Calculated properties

Q: What does r2SCAN + harmonic transition-state theory give for an O vacancy near an interface of the La-doped HfO₂/SiO₂ bilayer on Si(001) (1.0 Å into the amorphous HfO2 from interface 2, the first interface of SiO2 with HfO2, total charge 0, reaction: the O vacancy + H2 → 2 H on its cations) (remark: one path at one site in one model; only H's modes are counted; no tunnelling; not checked against measurements)?
A: The kinetic isotope effect on the forward rate, hydrogen over deuterium (at 125 °C) is 3.5, the kinetic isotope effect on the forward rate, hydrogen over deuterium (at 400 °C) is 2.5, the kinetic isotope effect on the reverse rate, hydrogen over deuterium (at 125 °C) is 2.5 and the kinetic isotope effect on the reverse rate, hydrogen over deuterium (at 400 °C) is 1.8.